Pd2Pt9Ti in P4/mmm was studied in r²SCAN+SOC, where its mean density of states in a window of roughly ±0.4 eV centred on E_F equals 1.035 states/eV per atom.

Within GGA-PBEsol, GeMn2S4 in I4_1/amd is found to have a mean density of states in a window of roughly ±0.4 eV centred on E_F of 0.687 states/eV per atom, a spin polarization near the Fermi level of -40.79 % and a largest local magnetic moment (spin contribution) of 1.883 Bohr magnetons. When GeMn2S4 (orthorhombic, Pnma) is measured, the ordered moment is 4.7 μB (for Mn, 4.2 K).

Cr4FeIr4 in Imm2 was studied in r²SCAN, where its mean density of states in a window of roughly ±0.4 eV centred on E_F equals 1.175 states/eV per atom, its Voigt–Reuss–Hill shear modulus equals 156.4 GPa, its Young's modulus (Voigt–Reuss–Hill average) equals 403.9 GPa, its Hill-averaged Poisson ratio equals 0.291, its v_L (polycrystal) equals 5.928 km s⁻¹ and its transverse acoustic velocity v_T in polycrystalline form equals 3.218 km s⁻¹.

A vanadium-for-titanium substitution in MoSi2-type PdTi2 in I4/mmm (10% V) was studied in r²SCAN (remark: doubtful: the average over energy may be far from the value at the Fermi level itself, and can even change the other way), where its mean density of states in a window of roughly ±0.4 eV centred on E_F equals 0.788 states/eV per atom.

A substitutional germanium dopant (Ge_Co) in alpha-Co in P6_3/mmc (1 in 36) was studied in DFT-LDA, where its mean density of states in a window of roughly ±0.4 eV centred on E_F equals 1.170 states/eV per atom, its spin polarization near the Fermi level equals -31.80 % and its largest local magnetic moment (spin contribution) equals 1.584 Bohr magnetons.

A neutral antimony antisite on the phosphorus site (Sb_P) in ordered LaNiSb0.5P0.5 in P-6m2 (24-atom cell) was studied in GGA-PBEsol, where its mean density of states in a window of roughly ±0.4 eV centred on E_F equals 0.603 states/eV per atom.

Within GGA-PBEsol, a neutral calcium antisite on the indium site (Ca_In) in CaCu4In in F-43m (24-atom cell) is found to have a mean density of states in a window of roughly ±0.4 eV centred on E_F of 0.377 states/eV per atom.

La substituting for V in VPd3 in Pm-3m (1 in 8) was studied in GGA-PBEsol, where its mean density of states in a window of roughly ±0.4 eV centred on E_F equals 0.907 states/eV per atom, its spin polarization near the Fermi level equals 69.24 % and its largest local magnetic moment (spin contribution) equals 1.461 Bohr magnetons.

Within HSE, Pt2Al in Pnma is found to have a mean density of states in a window of roughly ±0.4 eV centred on E_F of 0.279 states/eV per atom.

Within SCAN+rVV10, Ca3Pt4Si2 in C2/m is found to have a mean density of states in a window of roughly ±0.4 eV centred on E_F of 0.456 states/eV per atom.

Within r²SCAN+SOC, a neutral silver-site vacancy (V_Ag) (next to 10 Ag and 2 Sn) in Ag7Sn in Fm-3m (32-atom cell) is found to have a mean density of states in a window of roughly ±0.4 eV centred on E_F of 0.280 states/eV per atom.

Within GGA-PBEsol, a silver-for-magnesium substitution (Ag_Mg) in MgRu2Sc3 in P4/mmm (25% Ag) is found to have a mean density of states in a window of roughly ±0.4 eV centred on E_F of 0.550 states/eV per atom.

AsBi3Sc4 in Cmmm was studied in r²SCAN+SOC, where its mean density of states in a window of roughly ±0.4 eV centred on E_F equals 0.229 states/eV per atom.

Within r²SCAN+rVV10, a bismuth-for-silicon substitution (Bi_Si) in MnSi2Zr6 in P-62m (16.7% Bi) is found to have a mean density of states in a window of roughly ±0.4 eV centred on E_F of 0.984 states/eV per atom.

Zn substituting for In (6-fold site) in Ni3AgIn2 in P-6m2 (1 in 12) was studied in HISS, where its mean density of states in a window of roughly ±0.4 eV centred on E_F equals 0.403 states/eV per atom.

Within MS-B86bl, a neutral palladium antisite on the titanium site (Pd_Ti) in PdSi2Ti2 in P4/mbm (30-atom cell) (remark: doubtful: the average over energy may be far from the value at the Fermi level itself, and can even change the other way) is found to have a mean density of states in a window of roughly ±0.4 eV centred on E_F of 0.556 states/eV per atom.